Calculations on a (100) slab of HgRh2S4 [Fd-3m] with DFT-r2SCAN yield a surface formation energy of 0.83 J m-2.

Calculations on a (201) slab of La8Sc7InO24 [P-1] with DFT-r2SCAN yield a surface formation energy of 1.23 J m-2.

With r2SCAN+rVV10, we obtain for a (11-1) slab of Cs2Pb2Te3 [C2/c] a surface formation energy of 0.24 J m-2.

Calculations on a (1-20) slab of Ca35PdN12Te18 [P1] with DFT-r2SCAN yield a surface formation energy of 0.62 J m-2.

With DFT-r2SCAN, we obtain for a (210) slab of NbRu2Be [Fm-3m] a surface formation energy of 2.70 J m-2.

With DFT-r2SCAN, we obtain for the (110) surface of PrPt2Si [Pnma] (remark: perhaps lowered by a distortion) a surface formation energy of 1.19 J m-2.

Calculations on a (1-21) slab of Ag4Cu4Al8OTe15 [P1] with DFT-r2SCAN yield a surface formation energy of 0.37 J m-2.

With DFT-r2SCAN, we obtain for a (100) slab of orthorhombic La2CoO4 (remark: may be polar) a surface formation energy of 1.70 J m-2.

With DFT-r2SCAN, we obtain for a (102) slab of TaMnPt2 [I4/mmm] a surface formation energy of 2.35 J m-2.

Calculations on a (0001) slab of Ti3NbC2 [R-3m] with DFT-r2SCAN yield a surface formation energy of 1.98 J m-2.

Calculations on a (010) slab of Cd31RuSe32 [P1] with DFT-r2SCAN yield a surface formation energy of 0.30 J m-2.

With r2SCAN+rVV10, we obtain for a (105) slab of NaSn2Se3 [Immm] a surface formation energy of 0.38 J m-2.

With DFT-r2SCAN, we obtain for a (010) slab of Cu2GeTeS2 [Cc] a surface formation energy of 0.43 J m-2.

Calculations on a (11-1) slab of Ag2CdSnTe3S [Cm] with r2SCAN+rVV10 yield a surface formation energy of 0.44 J m-2.

Calculations on a (010) slab of CsYI4 [C2/c] with r2SCAN+rVV10 yield a surface formation energy of 0.12 J m-2.

With DFT-r2SCAN, we obtain for a (0001) slab of Ta3MnFe8 [R3m] a surface formation energy of 2.64 J m-2.

With r2SCAN+rVV10, we obtain for a (001) slab of Y7Sn3C2 [I4/mmm] a surface formation energy of 0.77 J m-2.

With DFT-r2SCAN, we obtain for a (100) slab of Zn2VN3 [Cmc21] a surface formation energy of 1.15 J m-2.

With DFT-r2SCAN, we obtain for a (100) slab of Ca3Ga2O6 [I4/mmm] a surface formation energy of 0.99 J m-2.

With r2SCAN+rVV10, we obtain for a (101) slab of AgMg2AlS4 [I-42m] a surface formation energy of 0.78 J m-2.

With DFT-r2SCAN, we obtain for a (210) slab of La7YAl8O24 [Pm-3m] (remark: may be polar) a surface formation energy of 2.06 J m-2.

Calculations on a (100) slab of tephroite (manganese(II) orthosilicate) with r2SCAN+U yield a surface formation energy of 0.84 J m-2.

Calculations on a (100) slab of CrZr3(P2O7)4 [P1] with DFT-r2SCAN yield a surface formation energy of 0.83 J m-2.

With r2SCAN+rVV10, we obtain for a (13-3) slab of GaAl2Sb3 [Cc] a surface formation energy of 0.74 J m-2.